Simulation summary

compound; case; method; remark; result
Cl-terminated Si(001)-(2×1); reaction SiCl2(g) + Cl* → SiCl3* (insertion in a surface bond) at a surface Si atom, 2.36 nm² cell; transition-state theory on RPBE//r2SCAN+rVV10; not checked against measurements; "lg(r/s⁻¹) per free surface site, gas → TS, 1 Torr, 400 °C -7.0; lg(r/s⁻¹) per free surface site, gas → TS, 1 Torr, 600 °C -5.1; lg(r/s⁻¹) per free surface site, gas → TS, 1 Torr, 800 °C -3.8; lg(r/s⁻¹) per free surface site, gas → TS, 1 Torr, 1000 °C -2.9"
α-cristobalite SiO2(101) with 4.9 single silanols per nm²; etch step (*O)3Si(OH) + COF2(g) → (*O)3SiF + COF(OH)(g) (COF2 replacing OH), 1.63 nm² cell; transition-state theory on RPBE//r2SCAN+rVV10; r2SCAN+rVV10 missed its lab check on barriers; "log10 of the pseudo-first-order rate constant in s⁻¹ per free site, from the gas at 1 Torr and 25 °C -24.7; log10 of the pseudo-first-order rate constant in s⁻¹ per free site, from the gas at 1 Torr and 250 °C -14.1; log10 of the pseudo-first-order rate constant in s⁻¹ per free site, from the gas at 1 Torr and 600 °C -8.4"